First-principles data

crystal & symmetry & theory & result \\
\hline
PuMgRuRh & F$\bar{4}$3m & r2SCAN & 6d-projected local density of states at the Fermi level per eV per plutonium atom 0.35; 5f-projected local density of states at the Fermi level per eV per plutonium atom 3.34; 4d-projected local density of states at the Fermi level per eV per ruthenium atom 0.65; 4d-projected local density of states at the Fermi level per eV per rhodium atom 0.44 \\
Ca$_{2}$PdP$_{3}$ & Fmmm & r2SCAN & 3d-projected local density of states at the Fermi level per eV per calcium atom 0.21; 4d-projected local density of states at the Fermi level per eV per palladium atom 0.21; 3p-projected local density of states at the Fermi level per eV per phosphorus atom 0.39 \\
NbRuRhAu & Pmmm & r2SCAN & 4d-projected local density of states at the Fermi level per eV per niobium atom 0.25; 4d-projected local density of states at the Fermi level per eV per ruthenium atom 1.11; 4d-projected local density of states at the Fermi level per eV per rhodium atom 1.02; 5d-projected local density of states at the Fermi level per eV per gold atom 0.32 \\
Ba$_{2}$MgRh$_{4}$Sb$_{3}$ & P$\bar{4}$m2 & r2SCAN & 5d-projected local density of states at the Fermi level per eV per barium atom 0.62; 4d-projected local density of states at the Fermi level per eV per rhodium atom 0.79; 5s-projected local density of states at the Fermi level per eV per antimony atom 0.040; 5p-projected local density of states at the Fermi level per eV per antimony atom 0.62 \\